First-principles data

| compound | space group | case | functional | remark | result |
|---|---|---|---|---|---|
| Al(N(CH3)2)2(Cp)* → Al(N(CH3)2)(Cp)* + N(CH3)2* on the Al/Ru-terminated RuAl(110) surface | - | - | r2SCAN+rVV10//rev-vdW-DF2 | the same calculation in rev-vdW-DF2 missed its lab check; the slab's lower magnetic state isn't used | energy of the transition state relative to the gas-phase reactant -3.16 eV |
| H3PO4-promoted Si–O bond cleavage by water in the gallium silicate cluster SiF3-OGa(OH)2(H2O) in aqueous solution | - | extra explicit waters: 3, etchant: 1 M, mechanism: associative | B3LYP-D4/C-PCM | this method missed its lab check; the vibrations don't confirm a saddle; the metal has fewer neighbors than in many solids, so may react far more easily than its film; the metal may hold too few waters; forms with a further bridge, which can be much lower, were left out | Gibbs energy rise at 25 °C (between the two points that set ωB97M-V's barrier) 22.9 kJ/mol |
| β-Ga2O3 | C2/m | S on O's site next to interstitial H, on the O site with 3 Ga neighbours at a mean 1.91 Å, net spin 0 μB at charge +3 and 1 μB at charge +2 | DFT-r2SCAN | one charge is never the lowest (negative U); the pair isn't bound at some charges; one vibration describes it poorly; such values missed their lab check | effective phonon energy (charge +3, along the +3/+2 configuration coordinate) 60 meV; effective phonon energy (charge +2, along the +3/+2 configuration coordinate) 35 meV |
| SiHCl3* → SiCl3* + H* step on Si-terminated NiSi2(111) at a CH2CHCH2 precoverage of 5.2 nm⁻² | - | surface cell area 1.15 nm² | harmonic transition-state theory on optB88-vdW//rev-vdW-DF2 | the same calculation in rev-vdW-DF2 missed its lab check on clean surfaces' barriers; the layer has a lower arrangement that the search missed; the surface itself rearranges; the search may have missed a lower arrangement of the layer; no saddle was found on the path; may be too fast, as any rise to the separated fragments isn't counted | log10 of the reaction probability per collision from the gas (300 °C, if the layer doesn't block it) -5.9 |
| ligand-exchange intermediate for MoOF4(g) + BCl3(g) → MoOClF3(g) + BCl2F(g) | - | singlet state, old and new bonds both present | PBE0-D3(BJ)//ωB97X-D3(BJ) | not checked against measurements | enthalpy at 298 K relative to the separated reactants 5.7 kJ/mol |
| gas-phase dissociation Pd(NH2)(hfac)⁻ → Pd(hfac) + NH2⁻ | - | hfac: hexafluoroacetylacetonato | ωB97M-V//ωB97X-D3(BJ) | not checked against measurements | dissociation energy at 0 K 3.77 eV |
| centrosymmetric orthorhombic (Pbcn) HfO2 with Y dopants on 6.25% and Nb dopants on 6.25% of the metal sites | - | epitaxially strained to the (001) plane of the polar phase at 0% biaxial strain, in its own lowest-energy orientation, single Hf28Y2Nb2O64 SQS | r2SCAN+rVV10 | - | mean Bader charge of Y 2.27 e; mean Bader charge of Hf 2.74 e; mean Bader charge of Nb 2.90 e; mean Bader charge of O -1.36 e |
| clean β-Si3N4(10-10) surface | - | surface Si atom (bonded to 3 N, and to C of the adsorbate; 0.4 Å above the adsorbate-free surface's top heavy atom) beside intact adsorbed acetic acid, surface concentration Γ = 0.76 nm⁻² | r2SCAN ΔSCF on r2SCAN+rVV10 geometries | its lab check passed, but had no case like this; at best metastable, as a reacted form is lower; a bond of the surface opens | core-level Si 2p3/2 binding energy (from the vacuum level of the adsorbate-free surface, calibrated to one measured line) 107.03 eV; core-level Si 2p3/2 binding-energy shift (relative to the substrate's own line) -0.35 eV; initial-state part of the Si 2p3/2 shift (relative to the substrate's own line) -0.39 eV; final-state (screening) part of the Si 2p3/2 shift (relative to the substrate's own line) 0.04 eV |
| O vacancy with added S near the interface of SiO2 on the polar faces of 4H-SiC | - | 0.7 Å into the a-SiO2 from interface 2, (000-1) C face of 4H-SiC in contact with SiO2 | TASK | one site in one model; shallow levels aren't counted | stable charge across the gap of 4H-SiC 0.00 e |
| reaction SiH3N(CH3)2* → N(CH3)2* + SiH3* on Ni/Si-terminated NiSi(111) precovered with 0.6 iPr-dad per nm² | - | 1.54 nm² cell, iPr-dad: 1,4-diisopropyl-1,4-diazabutadiene | optB88-vdW//rev-vdW-DF2 | the same calculation in rev-vdW-DF2 missed its lab check on clean surfaces' barriers; an adsorbed state may be short-lived; the top lies below the separated reactants or products | activation barrier from the adsorbed reactant -0.01 eV |
| amorphous phase of WO3 | - | reaction W-O + NH3 → W-NH2 + H-O of one molecule with one W-O bond, after reaction, site: 1.83 Å W–O bond selected for low product energy, W coordinated by 6 O, leaving O by 2 W, angle to the bond 112° | r2SCAN+rVV10 | a learned potential made the glass; other bonds change too; its cells are open ones, with large voids; the attacked bond doesn't fully break | distance from the attacked W to the leaving O 2.02 Å; distance from the attacked W to the molecule's N 1.92 Å; distance from the molecule's N to the transferred H 2.50 Å; distance from the leaving O to the transferred H 0.98 Å |
| initially bare Mo(100), then modified (added N: 10.1 per nm²) | - | recoil ejection of Mo from the surface, kick along the outward normal to the Mo atom, which has 9 Mo-Mo and 4 Mo-N bonds to the surface and lies 0.25 Å below the highest atom, 0.79 nm² cell at 0 K, one trajectory after a recoil of 7.634 eV | r2SCAN molecular dynamics | - | kinetic energy of the Mo along the normal (at 14.73 fs) 6.42 eV; kinetic energy of the Mo along the normal (at 27.81 fs) 5.08 eV; kinetic energy of the Mo along the normal (at 47.46 fs) 3.08 eV; kinetic energy of the Mo along the normal (at 69.92 fs) 1.84 eV; kinetic energy of the Mo along the normal (at 97.99 fs) 1.17 eV; kinetic energy of the Mo along the normal (at 131.67 fs) 0.80 eV |
| unsupported 8-cation-layer (110) slab cleaved from ferroelectric o-Hf0.5Zr0.5O2 (Pca21) | - | polar axis along c, alternating Hf/Zr layers, 1 extra O per 37 Å² on each face, bound as peroxide | r2SCAN+rVV10 | not checked against measurements; the k-mesh can miss a band edge | ionisation energy (mean of both faces) 6.29 eV; electron affinity (mean of both faces) 3.13 eV; computed band gap (counting any surface states) 3.16 eV |
| amorphous SiO2 with 4.1 OH/nm² | - | band of the symmetric C-H stretch of CH2 bonded to C and N (the lower in wavenumber of 2 such; one mode per cell) at the reacting site before the step (O)2Hf(NEtMe)2* + H2O → (O)2Hf(NEtMe)(OH)* + HNEtMe (earlier: Hf(NEtMe)4 binds at O-H and loses NEtMe as HNEtMe, then the grafted group loses NEtMe as HNEtMe to another O-H), cell area 1.5 nm² | rev-vdW-DF2 | not checked against measurements; one small patch, and a learned potential made the glass | infrared intensity (per cell, field normal to the surface) 37 km/mol |
| amorphous In-Zn-O with In:Zn = 5:1 | - | O atom (bonded to 3 In; to 3 In and 1 Zn without the defect; 3.74 Å from the defect) at an O vacancy (charge +2; the missing O was bonded to 1 In and 2 Zn; nearest metals In at 2.2 Å, Zn at 2.3 Å, Zn at 2.5 Å, In at 3.2 Å and In at 3.7 Å) | DFT-r2SCAN | not checked against measurements; a learned potential made the glass; without the cell's charged background, about 0.2 eV higher per unit of positive charge; with the core hole its sign may differ | initial-state O 1s binding-energy shift (relative to its element's mean in the defect-free film) 0.06 eV; initial-state O 1s binding-energy shift (relative to the same atom without the defect) -0.31 eV |
| the aqueous cleavage of the Si-N bond of Si(NH2)F2-NHSiH3 (a cluster model of silicon nitride) by HO2⁻ (keeping its O-O bond) | - | 3 further explicit waters, etchant at 1 mol/L, associative path | ωB97M-V/SMD//B3LYP-D4 | this method missed its lab check | electronic energy of the reactant complex relative to the separated reactants -37.8 kJ/mol; electronic energy of the first transition state relative to the separated reactants (Si-O forms) -24.5 kJ/mol; electronic energy of the first intermediate relative to the separated reactants (adduct) -99.3 kJ/mol; electronic energy of the second transition state relative to the separated reactants (H transfer) -66.2 kJ/mol; electronic energy of the second intermediate relative to the separated reactants (adduct) -86.1 kJ/mol; electronic energy of the third transition state relative to the separated reactants (Si-O forms and 2 H transfers) -52.9 kJ/mol |